{"formula": "C on Si's site with added H near the interface of nitrided SiO2 on the polar faces of 4H-SiC", "case": "5.8 Å into the 4H-SiC from interface 1, the Si face, (0001), of 4H-SiC against nitrided SiO2", "xc": "HSE06", "remark": "one site in one model; this method missed its lab check", "isotropic C-13 hyperfine coupling of the atom with the largest spin density, charge state 0 [MHz]": 97.3}